| crystal | space group | case | method | remark | result |
|---|---|---|---|---|---|
| β-Si₃N₄(0001) terminated with 6.0 NH₂ and 6.0 NH groups per nm² | - | reaction N-SiH2(NH2)* + NH3 → N-SiH(NH2)2* + H2 (co-reactant's ligand exchange; following N-H* + SiH2(NEt2)2 → N-SiH2(NEt2)* + HNEt2 and then N-SiH2(NEt2)* + NH3 → N-SiH2(NH2)* + HNEt2; the grafted Si is bonded to one NH of the surface), 1.50 nm² supercell | HSE06-D3(BJ)//r2SCAN+rVV10 with a ωB97M-V cluster correction | r2SCAN+rVV10 missed its lab check on barriers | transition-state energy above the adsorbed reactants 1.55 eV; saddle-point energy relative to the reactant asymptote 1.15 eV; activation barrier for the reverse reaction, starting from the adsorbed products 1.70 eV |
| ordered Mg₀.₅Zn₀.₅O | Pmc2₁, No. 26 | Pt incorporated on the Zn sublattice, chemically ordered alloy | r2SCAN with HSE06 band edges | such peaks were too low in GaN | emission peak energy for radiative hole capture in charge state 0 1.14 eV |
| initially clean TiN(100) surface with H added to a coverage of 5.6 × 10¹⁴ cm⁻² | - | recoil ejection of TiH from the surface, TiH (bridging ligands included) given a 9.044 eV kick normal to and out of the surface, 4 Ti-N and 3 H-Ti bonds to the surface, Ti lying 2.37 Å below the top atom, 0.71 nm² lateral cell, 0 K, one MD run | r2SCAN molecular dynamics | - | TiH restoring force (t = 97.67 fs) 1.09 eV/Å; TiH restoring force (t = 127.53 fs) 0.54 eV/Å; TiH restoring force (t = 161.4 fs) 0.60 eV/Å |
| pristine (110) facet of Nb | - | ordered monolayer of the carboxylic acid C11H5F17O2 (R-COOH → RCOO* + ½ H2, R = 1H,1H,2H,2H-perfluorodecyl), 1-molecule cell, 3.26 molecules/nm² | BEEF-vdW on rev-vdW-DF2 geometries | not checked against measurements | Φ_bare 4.68 eV |